Computed values

We ran r²SCAN with HSE06 band edges on zirconium replacing yttrium (Zr_Y) in GaY3S6 (Cmc2_1, No. 36) (4a position with (x, y, z) = (0, 0.1, 0)) and found that its emission width at 300 K (hole capture at charge 0) is 0.31 eV.
We ran r²SCAN with HSE06 band edges on neodymium replacing strontium (Nd_Sr) in Sr-hardystonite (strontium zinc silicate) (remark: further charges may be stable) and found that its emission width at 300 K (hole capture at charge 0) is 0.67 eV.